Relaxed structures from a DFT study of C on As's site at the Al core of the 30° Shockley partial in AlAs (F-43m)

They can include metastable forms and reference structures, such as a clean host or a free molecule. Learned potentials proposed many of the starting structures, and made any amorphous part.

The defect in the dipole's cell (Al288As287C, charge -1), relaxed in r2SCAN:
576
Lattice="21.4726 -19.6914 0.9582 20.3661 19.6914 -0.876 0 0 16.0645" pbc="T T T"
As 12.51 9.437 -0.379
Al 28.773 10.225 -0.316
Al 14.843 10.267 -0.263
As 17.215 6.15 -0.204
As 24.188 6.13 -0.175
Al 26.503 6.941 -0.232
Al 19.543 6.956 -0.171
As 19.513 9.413 -0.185
As 26.467 9.399 -0.235
Al 21.835 10.224 -0.181
As 14.861 12.736 -0.25
Al 17.203 13.525 -0.159
Al 24.148 13.497 -0.177
As 21.947 2.856 -0.091
Al 17.286 3.694 -0.137
Al 24.262 3.671 -0.118
As 21.835 12.683 -0.145
As 17.274 15.979 -0.068
As 24.17 15.957 -0.101
Al 15.238 0.42 0.039
Al 22.076 0.399 0.03
Al 19.599 16.813 -0.046
As 12.993 -0.459 0.126
Al 26.918 -2.859 0.223
Al 13.016 -2.925 0.28
As 29.342 -6.948 0.384
As 31.692 -3.597 0.371
Al 10.745 -6.314 0.464
Al 31.671 -6.069 0.475
As 10.779 -3.9 0.469
As 8.403 -7.021 0.591
Al 6.101 -2.903 0.71
Al 34.045 -2.796 0.827
As 6.146 -0.428 0.85
As 41.227 -0.413 1.043
Al 3.904 0.443 0.955
As 34.202 -0.353 1.091
Al 38.901 0.409 1.078
As 4.231 2.887 1.205
Al 6.59 3.689 1.272
Al 34.552 3.69 1.411
As 6.651 6.15 1.373
As 34.586 6.158 1.493
As 32.235 2.998 1.626
Al 8.996 6.943 1.554
Al 29.965 6.984 1.645
Al 11.345 10.278 1.611
As 11.438 2.824 1.665
As 13.704 6.149 1.708
As 29.943 9.436 1.671
As 9.595 -0.614 1.759
Al 13.762 3.69 1.784
Al 27.737 3.669 1.82
As 20.708 6.135 1.845
As 27.667 6.134 1.767
Al 23.028 6.946 1.834
Al 16.035 6.973 1.788
As 16.014 9.435 1.76
As 22.993 9.405 1.824
Al 18.347 10.238 1.819
Al 25.31 10.215 1.782
As 25.299 12.673 1.814
As 30.075 -0.44 1.928
As 18.457 2.867 1.894
As 25.427 2.855 1.893
Al 20.779 3.678 1.906
As 18.359 12.697 1.853
Al 20.682 13.515 1.87
Al 23.053 16.805 1.934
As 23.267 -0.422 2.039
Al 25.582 0.398 2.001
As 20.735 15.975 1.955
As 16.307 -0.412 2.102
Al 11.784 0.408 2.054
Al 18.612 0.412 2.056
As 18.736 -16.823 2.187
Al 21.051 -15.996 2.159
As 21.134 -13.533 2.242
Al 21.139 -6.151 2.25
As 21.082 -3.692 2.181
Al 16.439 -2.871 2.21
Al 23.402 -2.877 2.184
Al 16.519 -12.71 2.295
Al 23.456 -12.712 2.252
As 16.529 -10.248 2.328
As 23.487 -10.25 2.281
Al 18.84 -9.43 2.282
Al 25.814 -9.432 2.325
As 18.822 -6.969 2.267
As 25.81 -6.972 2.297
Al 14.182 -6.17 2.35
As 14.141 -3.708 2.308
As 28.099 -3.691 2.275
Al 30.428 -2.837 2.309
Al 32.229 0.632 2.264
Al 28.14 -6.146 2.368
Al 9.565 -3.018 2.396
As 30.494 -10.272 2.469
Al 11.896 -9.461 2.463
As 11.881 -7.009 2.496
As 32.837 -6.939 2.516
Al 7.242 -6.212 2.612
Al 35.18 -6.14 2.726
As 7.255 -3.758 2.668
Al 7.493 0.415 2.738
As 35.232 -3.685 2.819
Al 37.585 -2.881 2.904
As 2.82 -0.42 2.966
Al 0.518 0.418 3.014
As 37.798 -0.429 3.095
Al 35.49 0.37 3.132
As 7.814 2.826 3.266
As 35.655 2.848 3.417
Al 33.441 6.967 3.525
Al 10.184 3.598 3.606
As 10.179 6.081 3.592
As 12.51 9.425 3.644
Al 31.15 3.807 3.665
As 31.107 6.243 3.656
Al 12.508 6.951 3.696
Al 28.786 10.231 3.696
As 14.942 2.864 3.833
As 28.89 2.853 3.824
As 17.207 6.147 3.813
As 24.196 6.132 3.839
Al 26.51 6.949 3.78
Al 19.538 6.955 3.846
As 19.512 9.414 3.83
As 26.474 9.409 3.779
Al 14.845 10.249 3.765
Al 21.835 10.229 3.835
As 14.862 12.711 3.792
Al 24.161 13.509 3.838
As 21.953 2.857 3.921
Al 17.275 3.686 3.884
Al 24.265 3.672 3.895
As 21.842 12.692 3.868
Al 17.197 13.519 3.866
As 24.214 15.976 3.913
Al 22.105 0.401 4.037
Al 29.001 0.375 3.974
As 17.251 15.976 3.959
Al 19.579 16.806 3.977
As 19.801 -0.417 4.056
As 26.693 -0.424 4.052
Al 15.085 0.414 4.078
As 22.207 -16.813 4.163
Al 17.587 -16.007 4.215
Al 24.538 -15.985 4.176
As 17.609 -3.697 4.214
As 24.577 -3.698 4.216
Al 19.917 -2.874 4.181
As 12.748 -0.426 4.19
As 17.662 -13.538 4.293
As 24.62 -13.525 4.264
Al 19.974 -12.714 4.258
Al 26.953 -12.707 4.329
As 19.998 -10.249 4.289
As 26.993 -10.242 4.347
Al 15.375 -9.44 4.348
Al 22.317 -9.43 4.286
As 15.355 -6.982 4.341
As 22.305 -6.969 4.267
Al 17.663 -6.156 4.277
Al 24.631 -6.155 4.292
Al 12.958 -2.883 4.301
Al 26.903 -2.871 4.251
As 13.073 -10.274 4.434
As 29.345 -6.945 4.401
As 31.707 -3.587 4.391
Al 29.329 -9.419 4.453
Al 10.692 -6.156 4.489
Al 31.677 -6.071 4.493
As 10.647 -3.662 4.5
As 8.398 -7.003 4.606
Al 6.171 -2.9 4.722
Al 34.086 -2.841 4.838
As 6.42 -0.431 4.816
Al 4.07 0.413 4.942
Al 32.296 0.649 4.864
As 41.199 -0.421 5.086
As 34.444 -0.436 5.232
Al 38.899 0.412 5.151
As 4.255 2.87 5.212
Al 6.604 3.678 5.271
As 6.658 6.143 5.377
Al 34.57 3.732 5.465
As 34.595 6.185 5.524
As 32.281 2.98 5.645
Al 8.999 6.943 5.564
Al 11.344 10.282 5.628
As 11.394 2.794 5.707
As 13.692 6.131 5.732
Al 29.96 6.999 5.687
As 29.941 9.446 5.695
Al 13.739 3.664 5.812
Al 27.723 3.678 5.819
As 27.664 6.141 5.783
Al 23.031 6.943 5.847
Al 16.027 6.962 5.81
As 16.011 9.426 5.789
As 22.993 9.402 5.837
Al 18.345 10.234 5.836
Al 25.309 10.209 5.797
As 25.294 12.666 5.833
As 18.464 2.866 5.906
As 25.417 2.855 5.91
Al 20.785 3.677 5.92
As 20.71 6.134 5.858
As 18.36 12.693 5.871
Al 20.684 13.514 5.885
Al 23.057 16.81 5.936
As 30.29 -0.363 5.97
Al 18.629 0.411 6.04
Al 25.544 0.398 6.046
As 20.739 15.975 5.965
As 16.329 -0.419 6.055
As 23.241 -0.425 6.073
As 18.732 -16.817 6.217
Al 21.049 -15.991 6.183
As 21.079 -3.693 6.205
Al 16.44 -2.877 6.209
Al 23.399 -2.878 6.207
As 21.133 -13.528 6.261
Al 16.531 -12.7 6.319
Al 23.454 -12.702 6.271
As 23.489 -10.24 6.298
Al 18.843 -9.426 6.304
Al 25.818 -9.422 6.344
As 18.821 -6.966 6.29
As 25.82 -6.96 6.314
Al 14.187 -6.178 6.349
Al 21.138 -6.151 6.271
As 14.142 -3.717 6.285
As 28.127 -3.666 6.289
Al 30.461 -2.793 6.335
Al 11.655 0.394 6.272
As 16.532 -10.24 6.352
Al 11.901 -9.475 6.445
As 11.886 -7.022 6.441
Al 28.153 -6.128 6.386
As 30.495 -10.272 6.484
As 32.835 -6.935 6.538
Al 7.237 -6.226 6.639
Al 9.536 -3.014 6.632
As 7.232 -3.776 6.721
Al 35.178 -6.141 6.762
As 35.219 -3.687 6.872
Al 37.572 -2.877 6.942
As 2.847 -0.412 6.922
Al 0.538 0.418 7.009
Al 7.361 0.441 6.957
As 37.773 -0.423 7.168
As 9.537 -0.605 7.252
Al 35.473 0.415 7.319
As 7.776 2.862 7.302
As 35.656 2.879 7.47
Al 10.162 3.619 7.636
As 10.172 6.098 7.611
Al 33.436 6.977 7.558
Al 31.137 3.731 7.672
As 31.12 6.189 7.669
Al 12.505 6.961 7.713
As 12.51 9.437 7.662
Al 28.775 10.221 7.719
As 14.966 2.864 7.846
As 28.86 2.881 7.834
As 17.215 6.15 7.829
Al 26.505 6.939 7.802
As 19.513 9.413 7.846
As 26.468 9.398 7.797
Al 21.835 10.224 7.849
Al 14.844 10.265 7.79
As 14.862 12.732 7.831
Al 29.06 0.433 7.939
As 21.95 2.855 7.942
Al 17.287 3.694 7.895
Al 24.265 3.67 7.917
As 24.19 6.129 7.858
Al 19.543 6.956 7.86
As 21.834 12.683 7.884
Al 17.203 13.524 7.884
Al 24.148 13.497 7.853
As 24.17 15.957 7.929
As 26.75 -0.411 8.044
As 17.269 15.978 7.976
Al 19.596 16.811 7.994
As 19.766 -0.414 8.083
Al 15.238 0.42 8.071
Al 22.081 0.399 8.069
As 22.214 -16.813 8.178
Al 24.546 -15.986 8.183
As 17.591 -3.691 8.233
As 24.592 -3.688 8.231
Al 19.903 -2.871 8.199
As 12.993 -0.46 8.158
Al 17.595 -16.001 8.255
As 17.667 -13.534 8.317
As 24.624 -13.525 8.272
Al 19.978 -12.71 8.28
Al 26.959 -12.714 8.339
As 20.004 -10.247 8.307
Al 22.323 -9.426 8.305
As 22.313 -6.965 8.284
Al 17.651 -6.152 8.296
Al 24.639 -6.147 8.309
Al 13.016 -2.925 8.312
Al 26.922 -2.861 8.265
As 26.995 -10.247 8.361
Al 15.365 -9.435 8.369
As 15.339 -6.974 8.361
As 29.344 -6.944 8.419
As 31.694 -3.583 8.421
As 13.053 -10.251 8.458
Al 29.329 -9.417 8.468
Al 10.746 -6.315 8.493
Al 31.673 -6.06 8.515
As 10.779 -3.901 8.5
As 8.404 -7.024 8.624
Al 6.101 -2.903 8.741
Al 34.059 -2.807 8.893
As 6.145 -0.428 8.88
Al 3.903 0.445 8.987
As 41.235 -0.416 9.109
Al 38.912 0.403 9.199
As 4.232 2.889 9.237
As 34.278 -0.392 9.309
Al 6.591 3.693 9.303
As 6.653 6.155 9.405
Al 34.553 3.697 9.537
As 34.589 6.162 9.548
Al 8.998 6.952 9.587
Al 11.348 10.3 9.647
As 11.439 2.824 9.697
As 32.242 2.983 9.675
As 13.705 6.148 9.742
Al 29.969 6.98 9.697
As 29.944 9.433 9.709
As 9.595 -0.614 9.786
Al 13.762 3.689 9.817
As 27.668 6.137 9.804
Al 16.037 6.969 9.824
As 16.019 9.429 9.802
Al 25.31 10.214 9.813
As 25.3 12.672 9.844
As 18.458 2.865 9.926
As 25.428 2.855 9.931
Al 20.78 3.678 9.938
Al 27.736 3.674 9.868
As 20.708 6.135 9.876
Al 23.028 6.946 9.865
As 22.994 9.404 9.854
Al 18.35 10.236 9.853
As 18.364 12.693 9.888
Al 20.686 13.511 9.903
As 30.119 -0.407 9.984
As 20.74 15.97 9.988
Al 23.056 16.803 9.966
As 16.306 -0.413 10.134
As 23.276 -0.419 10.079
Al 11.784 0.407 10.085
Al 18.611 0.412 10.088
Al 25.594 0.399 10.055
As 18.74 -16.824 10.247
Al 21.055 -15.994 10.204
As 21.083 -3.69 10.214
Al 16.439 -2.872 10.242
Al 23.404 -2.875 10.219
As 21.137 -13.531 10.279
Al 16.523 -12.708 10.343
Al 23.459 -12.708 10.288
As 23.491 -10.246 10.315
Al 18.842 -9.428 10.318
As 18.823 -6.967 10.301
As 25.819 -6.963 10.331
Al 21.14 -6.149 10.284
As 14.14 -3.708 10.34
As 28.117 -3.675 10.311
As 16.53 -10.247 10.364
Al 25.819 -9.424 10.359
Al 14.181 -6.171 10.382
Al 28.15 -6.13 10.405
Al 9.564 -3.018 10.426
Al 30.453 -2.808 10.383
Al 32.288 0.631 10.367
As 30.499 -10.261 10.503
Al 11.897 -9.462 10.493
As 11.881 -7.01 10.525
As 32.845 -6.912 10.556
Al 7.242 -6.212 10.643
As 7.254 -3.758 10.698
Al 35.174 -6.075 10.795
Al 7.496 0.417 10.767
As 35.209 -3.611 10.935
Al 37.576 -2.866 10.948
As 2.836 -0.422 11.003
Al 0.538 0.416 11.062
As 37.716 -0.416 11.183
As 7.816 2.828 11.296
As 35.639 2.785 11.515
Al 35.33 0.247 11.559
Al 10.185 3.601 11.637
As 10.181 6.085 11.623
Al 33.434 6.982 11.567
Al 31.172 3.771 11.73
As 31.114 6.217 11.702
Al 12.509 6.957 11.727
As 12.512 9.433 11.674
Al 28.784 10.234 11.729
As 17.21 6.141 11.846
Al 26.508 6.952 11.815
As 26.473 9.411 11.811
Al 14.844 10.26 11.798
As 14.867 12.723 11.827
As 14.943 2.862 11.865
As 28.895 2.858 11.867
Al 17.276 3.683 11.916
Al 24.263 3.674 11.929
As 24.194 6.134 11.871
Al 19.539 6.953 11.878
As 19.515 9.411 11.862
Al 21.838 10.227 11.867
As 21.846 12.689 11.901
Al 17.203 13.523 11.898
Al 24.163 13.508 11.87
As 24.218 15.974 11.944
Al 29.063 0.386 12.045
As 21.951 2.858 11.954
As 17.258 15.973 11.99
Al 19.584 16.8 12.009
As 19.8 -0.417 12.088
As 26.738 -0.414 12.099
Al 15.084 0.413 12.109
Al 22.103 0.402 12.071
As 22.218 -16.812 12.201
Al 24.545 -15.98 12.21
As 17.609 -3.696 12.246
As 24.583 -3.692 12.248
Al 19.917 -2.874 12.213
As 12.746 -0.426 12.222
Al 17.563 -16.036 12.277
As 17.657 -13.556 12.335
As 24.627 -13.518 12.297
Al 19.968 -12.721 12.295
As 19.997 -10.253 12.323
Al 22.317 -9.43 12.319
As 22.308 -6.968 12.3
Al 17.662 -6.155 12.31
Al 24.634 -6.15 12.324
Al 12.957 -2.883 12.333
Al 26.911 -2.864 12.285
Al 26.96 -12.695 12.362
As 27.006 -10.227 12.379
Al 15.374 -9.437 12.382
As 15.354 -6.98 12.373
As 29.376 -6.907 12.432
As 31.8 -3.482 12.43
As 13.069 -10.262 12.469
Al 29.343 -9.389 12.484
Al 10.691 -6.155 12.519
Al 31.71 -5.98 12.523
As 10.645 -3.66 12.531
As 8.396 -7 12.638
Al 6.173 -2.9 12.753
As 6.432 -0.432 12.848
Al 34.179 -2.385 12.943
Al 32.649 0.481 12.949
Al 4.086 0.414 12.974
As 41.21 -0.429 13.121
C 34.423 -0.416 13.228
Al 38.901 0.382 13.186
As 4.263 2.872 13.244
Al 6.61 3.682 13.302
As 6.663 6.147 13.408
Al 34.565 3.766 13.512
As 34.589 6.212 13.561
Al 9.003 6.951 13.594
As 11.395 2.794 13.738
As 32.321 2.882 13.673
Al 29.959 6.998 13.716
As 29.939 9.447 13.726
Al 11.348 10.299 13.653
Al 13.739 3.664 13.843
As 13.693 6.13 13.761
As 27.661 6.143 13.816
Al 16.028 6.959 13.839
As 16.015 9.421 13.813
Al 25.309 10.21 13.831
As 18.463 2.865 13.939
As 25.417 2.857 13.942
Al 27.723 3.68 13.855
As 20.71 6.134 13.891
Al 23.029 6.945 13.88
As 22.993 9.402 13.871
Al 18.348 10.232 13.867
As 18.366 12.689 13.901
As 25.295 12.667 13.867
Al 20.688 13.511 13.917
As 30.418 -0.338 14.006
Al 20.784 3.677 13.952
As 20.745 15.97 13.996
Al 23.061 16.808 13.968
As 16.326 -0.419 14.087
As 23.243 -0.423 14.102
Al 18.626 0.411 14.071
Al 25.547 0.398 14.072
Al 21.05 -15.993 14.216
As 21.079 -3.692 14.237
Al 16.439 -2.876 14.242
Al 23.398 -2.877 14.237
As 18.746 -16.84 14.255
As 21.134 -13.53 14.293
Al 23.454 -12.701 14.303
As 23.491 -10.239 14.329
Al 18.843 -9.425 14.336
As 18.822 -6.965 14.322
As 25.826 -6.956 14.345
Al 21.139 -6.15 14.302
As 14.141 -3.715 14.317
As 28.135 -3.659 14.318
Al 30.467 -2.772 14.341
Al 11.655 0.394 14.305
Al 16.529 -12.696 14.354
As 16.533 -10.237 14.384
Al 25.821 -9.418 14.375
Al 14.185 -6.175 14.381
Al 28.16 -6.12 14.412
As 30.5 -10.262 14.513
Al 11.896 -9.465 14.477
As 11.883 -7.015 14.473
As 32.838 -6.914 14.558
Al 7.237 -6.223 14.671
Al 9.536 -3.013 14.665
Al 35.164 -6.075 14.76
As 7.232 -3.774 14.754
As 35.216 -3.605 14.864
Al 35.255 0.26 14.914
Al 37.579 -2.858 14.965
As 2.863 -0.415 14.951
Al 0.557 0.416 15.029
Al 7.364 0.442 14.991
As 37.667 -0.406 15.15
As 9.538 -0.605 15.289
As 7.777 2.863 15.334
As 35.635 2.766 15.445
As 10.172 6.098 15.64
Al 33.425 6.995 15.584
Al 10.163 3.619 15.667
Al 31.156 3.71 15.661
As 31.12 6.176 15.689
Al 12.506 6.961 15.741
Al 29.081 0.418 15.925
As 14.965 2.864 15.878
As 28.869 2.871 15.858
As 19.762 -0.414 16.113
As 26.757 -0.41 16.063
As 22.223 -16.815 16.206
Al 24.551 -15.986 16.214
Al 19.903 -2.871 16.23
Al 17.551 -16.036 16.26
As 17.656 -13.558 16.342
As 24.625 -13.526 16.303
Al 19.966 -12.722 16.309
As 19.999 -10.255 16.337
Al 22.319 -9.43 16.335
As 22.312 -6.969 16.314
Al 17.651 -6.151 16.328
Al 24.638 -6.149 16.337
As 17.591 -3.69 16.264
As 24.59 -3.69 16.261
Al 26.96 -12.715 16.371
As 26.995 -10.249 16.392
Al 15.363 -9.432 16.399
As 15.338 -6.971 16.393
As 13.048 -10.237 16.49
Al 29.329 -9.42 16.498
